Simulation summary

formula, theory, distance to the closest Rh atom at the foot of the step [Å], Bader charge at the foot of the step [e], Hirshfeld local magnetic moment magnitude at the bottom of the step [μB]
single Cr adatom at a type-A step edge (square microfacet) of Rh(111), DFT-PBEsol, 2.40, 0.78, 2.78